With transition-state theory on HSE06-D3(BJ)//r2SCAN+rVV10, we obtain for the etch step Cl(g) → Cl (on the site's own Si), with the surface's Si-Si and Si-Si (the named bond) parted, and Si-Cl formed (the first reaction of Cl• near the Si-Si back bond of (*Si)2SiCl2; once the site has reacted with 1 Cl2) on (111) surface of silicon with one Cl atop every top-layer Si atom (lateral cell area of 1.15 nm²) (remark: this method missed its lab check on barriers; an adsorbed atom starts beneath the surface; another bond may react more easily; includes the strain of a crowded layer; semilocal DFT tends to lower or remove radicals' barriers) a log10 of the rate constant (s⁻¹) from the adsorbed state at 25 °C of 4.5, a log10 of the rate constant (s⁻¹) from the adsorbed state at 250 °C of 7.8 and a log10 of the rate constant (s⁻¹) from the adsorbed state at 600 °C of 9.5.
Calculations on the ligand transfer F* + AlCl(CH3)2 → CH3* + AlFCl(CH3), which hands CH3 to a top La atom (originally bonded to 9 F; already with 1 CH3 in place of as many F) on LaF3(0001) (lateral cell area of 1.33 nm²) with transition-state theory on ωB97M-V//r2SCAN+rVV10 (remark: r2SCAN+rVV10 missed its lab check on barriers; a higher saddle may lie on the way; a lower path may exist; the products lie above the transition state) yield a log10 of the rate constant (s⁻¹) from the adsorbed state at 150 °C of -13.0, a log10 of the rate constant (s⁻¹) from the adsorbed state at 250 °C of -8.1 and a log10 of the rate constant (s⁻¹) from the adsorbed state at 350 °C of -4.8.
With transition-state theory on r2SCAN+rVV10, we obtain for the reaction O-H* + CoCl2(tmeda) → O-CoCl(tmeda)* + HCl (first ligand exchange; tmeda = tetramethylethylenediamine) on SiO2(101) surface (α-cristobalite) bearing 4.9 OH/nm² as single silanols (1.63 nm² slab cell) (remark: this method missed its lab check on barriers; the products lie above the transition state; the saddle may be that of another motion) a log10 of the rate constant in s⁻¹ from the adsorbed state at 100 °C of -0.4, a log10 of the rate constant in s⁻¹ from the adsorbed state at 200 °C of 2.3, a log10 of the rate constant in s⁻¹ from the adsorbed state at 300 °C of 4.0 and a log10 of the rate constant in s⁻¹ from the adsorbed state at 400 °C of 5.2.
With transition-state theory on RPBE//r2SCAN+rVV10, we obtain for the reaction H2O → OH* + H* (dissociative adsorption) on bare monoclinic WO3(001) (1.08 nm² cell) (remark: r2SCAN+rVV10 missed its lab check on barriers) a log10 of the rate constant in s⁻¹ from the adsorbed state at 400 °C of 3.7.
Calculations on the reaction GeH2* → Ge* + H2(g) (elimination from an adsorbed fragment; the group's H leaves with one of its own H atoms) bridging the two atoms of one dimer (Ge and Ge) on otherwise hydrogen-covered germanium (001)-(2×1) surface (2.56 nm² slab cell) with transition-state theory on HSE06-D3(BJ)//r2SCAN+rVV10 with a CCSD(T) cluster correction (remark: not checked against measurements; the surface rearranged as it relaxed) yield a log10[k(300 °C)/s⁻¹] of 2.8, a log10[k(400 °C)/s⁻¹] of 4.3 and a log10[k(500 °C)/s⁻¹] of 5.5.
Calculations on the reaction O-Al(NMe2)2* + H2O → O-Al(NMe2)(OH)* + HNMe2 (co-reactant's ligand exchange; following O-H* + Al(NMe2)3 → O-Al(NMe2)2* + HNMe2; the grafted Al is bonded to one O and one OH of the surface) on hydroxylated α-Al2O3(0001), with 15.3 bridging OH per nm² (1.37 nm² cell) with transition-state theory on r2SCAN+rVV10 (remark: this method missed its lab check on barriers) yield a log10 of the rate constant of crossing the barrier from an intermediate in s⁻¹, 100 °C of 7.8, a log10 of the rate constant of crossing the barrier from an intermediate in s⁻¹, 200 °C of 8.7, a log10 of the rate constant of crossing the barrier from an intermediate in s⁻¹, 300 °C of 9.3 and a log10 of the rate constant of crossing the barrier from an intermediate in s⁻¹, 400 °C of 9.8.
Calculations on the etch step *OH + *OH → *O + H2O(g) (H2O forming from OH and a neighbouring OH; once the site has reacted with 2 HCl) on bare bixbyite In2O3(111) (1.78 nm² cell) with transition-state theory on r2SCAN+rVV10 (remark: not checked against measurements; the initial surface may have a lower form; the products lie above the transition state) yield a barrier-crossing rate constant at 25 °C, expressed as log10(k/s⁻¹) of -11.5, a barrier-crossing rate constant at 250 °C, expressed as log10(k/s⁻¹) of -0.9 and a barrier-crossing rate constant at 600 °C, expressed as log10(k/s⁻¹) of 4.6.
Calculations on the reaction NH2* + H2O2 → OOH* + NH3 (surface group's replacement) on (10-10) face of GaN with all outermost Ga singly NH2-terminated and all outermost N singly H-terminated (periodic cell with a 0.99 nm² cross section) with transition-state theory on HSE06-D3(BJ)//r2SCAN+rVV10 (remark: not checked against measurements) yield a log10 of the rate constant (s⁻¹) for reaction from the adsorbed state at 300 °C of 3.9 and a log10 of the rate constant (s⁻¹) for reaction from the adsorbed state at 400 °C of 5.1.
Calculations on the reaction N-H* + Hf(NMe2)4 → N-Hf(NMe2)3* + HNMe2 (first ligand exchange) on θ-TaN(0001) with 1 ML NH on the bulk-continuation N sites (0.89 nm² slab cell) with transition-state theory on rev-vdW-DF2//r2SCAN+rVV10 (remark: r2SCAN+rVV10 missed its lab check on barriers; a higher saddle may lie on the way; crowded by its periodic images; its electronic state is in doubt) yield a log10 of the rate constant in s⁻¹ from the adsorbed state at 100 °C of 4.1, a log10 of the rate constant in s⁻¹ from the adsorbed state at 200 °C of 6.0, a log10 of the rate constant in s⁻¹ from the adsorbed state at 300 °C of 7.2 and a log10 of the rate constant in s⁻¹ from the adsorbed state at 400 °C of 8.1.
With transition-state theory on HSE06-D3(BJ)//r2SCAN+rVV10 with a CCSD(T) cluster correction, we obtain for the reaction N-SiH2Me* + NH3 → N-SiHMe(NH2)* + H2 (co-reactant's ligand exchange; following N-H* + SiH3Me → N-SiH2Me* + H2; the grafted Si is bonded to one NH of the surface) on β-Si3N4(0001) surface with 6.0 NH2/nm² and 6.0 NH/nm² (periodic cell with a 1.50 nm² cross section) (remark: r2SCAN+rVV10 missed its lab check on barriers) a log10 of the rate constant (s⁻¹) for reaction from the adsorbed state at 300 °C of -3.5 and a log10 of the rate constant (s⁻¹) for reaction from the adsorbed state at 400 °C of -1.3.
With transition-state theory on r2SCAN+rVV10, we obtain for the reaction C2H5* + H* → C2H6(g) (recombinative desorption) at two top atoms that face each other across a trough (Ga-C2H5 and As-H) on otherwise clean (110)-oriented GaAs surface (1.35 nm² slab cell) (remark: this method missed its lab check on barriers) a log10[k(400 °C)/s⁻¹] of 5.3, a log10[k(550 °C)/s⁻¹] of 6.7 and a log10[k(700 °C)/s⁻¹] of 7.6.
Calculations on the reaction Me* → CH2* + H* (ligand's decomposition on a metal; following CH4 → Me* + H) on clean Al(111) (1.10 nm² slab cell) with transition-state theory on r2SCAN+rVV10 yield a log10[k(100 °C)/s⁻¹] of -10.6, a log10[k(200 °C)/s⁻¹] of -5.8, a log10[k(300 °C)/s⁻¹] of -2.7 and a log10[k(400 °C)/s⁻¹] of -0.4.